First-principles data

[rev-vdW-DF2] monoclinic Hf2Sn2S3Se5 in Cm, free-standing 2D crystal, 1L: hole effective mass (harmonic mean over directions) = 0.329 m_e
[DFT-LDA] tetragonal Ba3SrSc2Nb2O12 in P4mm (remark: doubtful): hole effective mass (harmonic mean over directions) = 1.597 m_e
[optB88-vdW] monoclinic W2SSe3 in C2/m, free-standing 2D crystal, 1L: hole effective mass (harmonic mean over directions) = 0.455 m_e
[DFT (PBEsol)] triclinic Cs4SnGeI7Cl5 in P1: hole effective mass (harmonic mean over directions) = 0.786 m_e, mixing enthalpy with respect to R-3m Cs4SnGeCl12 and R-3m Cs4SnGeI12 = 21.64 meV atom⁻¹
[DFT (PBE)] La2SSe2 in P-6m2: hole effective mass (harmonic mean over directions) = 0.443 m_e, G_Hill = 10.48 GPa, Young's modulus (Voigt–Reuss–Hill average) = 29.28 GPa, elastic tensor component C11 = 72.46 GPa, elastic tensor component C12 = 62.38 GPa
[r2SCAN+D3(BJ)-ATM] monoclinic YScTaNbO8 in P2 (remark: doubtful): hole effective mass (harmonic mean over directions) = 2.208 m_e
[DFT (PBE)] trigonal RbKGeF6 in P3m1 (remark: doubtful): hole effective mass (harmonic mean over directions) = 8.218 m_e, G_Hill = 6.77 GPa, Young's modulus (Voigt–Reuss–Hill average) = 14.00 GPa, elastic tensor component C11 = 38.92 GPa, elastic tensor component C12 = 9.31 GPa, elastic tensor component C13 = -4.42 GPa
[mBJ] orthorhombic YScAl2O6 in Imm2: hole effective mass (harmonic mean over directions) = 1.450 m_e